Simulation summary

MGGAC predicts that BiCrCl6 (C2) (on the lattice of BiCrBr6) has a largest spin moment on one atom of 2.940 μB.

SevenNet-0 (machine-learned potential) predicts that Sr5SSe4 (Immm) has a lowest optical phonon at the zone centre (negative if imaginary) of 57.40 cm⁻¹.

PET-OMat-S (machine-learned potential) gives Au3TaSe4 (P-42m) an energy relative to the P-43m order of 143.7 meV/atom.

r2SCAN predicts that SrTi2HfO6 (P-6m2) (remark: doubtful: the run may have ended in a false, metastable or unconverged electronic or spin state) has a magnetic moment of 0.2 μB per atom.

vdW-DF-cx predicts that rock-salt GaTe (Fm-3m) has a density of states within about 0.2 eV of the Fermi level of 0.415 states/eV per atom and a mean Fermi velocity of 11.03 10⁵ m/s.

SevenNet-0 (machine-learned potential) gives PbSn2ZnTe4 (Pmm2) a lowest optical phonon at the zone centre (negative if imaginary) of -94.49 cm⁻¹.

rVV10 gives C9H7N5 (P-1) (at 1.5 GPa) an electron effective mass of 2.63 electron masses.

HSE06 gives AuGaTe2 (I-42d) a formation energy of -0.3 eV per atom.